Computed values

1. Ti<sub>2</sub>CrPt [P4/mmm, No. 123]: r²SCAN with spin–orbit coupling magneto-crystalline anisotropy energy density K<sub>MCA</sub> -0.76 MJ/m³, MCA energy -0.28 meV per magnetic atom
2. Fe3Ni3Si2 [Pmmm]: r²SCAN with spin–orbit coupling magneto-crystalline anisotropy energy density K<sub>MCA</sub> 0.0041 MJ/m³, MCA energy 0.0007 meV per magnetic atom